First-principles data

Formula; System; Method; Remark; Harmonic wavenumber [cm-1]; Harmonic band position after H → D exchange [cm-1]
hydroxylated α-cristobalite SiO2(101) (single silanols, 4.9 OH/nm²); band of the Si-O stretch of OH bonded to In and Si (one mode per cell) at the reacting site after the step O-SiMe3* + InMe3 → O-InMe2* + SiMe4 (earlier: SiMe3(NMe2) binds at O-H and loses NMe2 as HNMe2), A_cell = 1.6 nm²; r2SCAN+rVV10; "such values missed their lab check in r2SCAN+rVV10; the product may have lower forms"; 859; 859